{"compound": "tungsten molybdenum nitride (WMoN2)", "space_group": "Pmm2", "system": "neutral interstitial H, 32-atom cell, chemical potentials of the pure elements", "method": "vdW-DF-cx", "remark": "doubtful: it includes the strain energy of another functional's geometry", "formation energy E_f [eV]": 1.4}